LiPd2Sn intermetallic (Fm-3m), (331) surface plane by r2SCAN -> surface energy 1.0 J/m²
iron vanadate-II, (112) surface plane by r²SCAN+U -> surface energy 0.7 J/m²